CoCu₃Ni₃ (space group I4mm, No. 107) | MACE-MPA-0 (machine-learned potential) | K0: 169 GPa
NaLiPb2Cl6 (space group R3), on the lattice of NaLiSn2Cl6 | MACE-MPA-0 (machine-learned potential) | K0: 16 GPa
KHSe (space group P21/m) | HSE06 (remark: doubtful: it relaxed to a cell whose proportions differ from the given one's by over 8%) | K0: 12 GPa
Co₃Fe₂Ni₂ (space group R3m, No. 160) | MEAM (force field) | K0: 204 GPa